[r²SCAN+rVV10 with HSE06 band edges] AlGaN2(100) [wurtzite (11-20)] covered by NiAs(10-10) (remark: this method failed a lab check: a barrier's change between two metals on one substrate): electron Schottky barrier = 1.79 eV, hole Schottky barrier = 2.60 eV
[r²SCAN with HSE06 band edges] Rh3Se8 on Ge(001) (remark: this method failed its lab check): electron Schottky barrier = 0.53 eV, hole Schottky barrier = 0.13 eV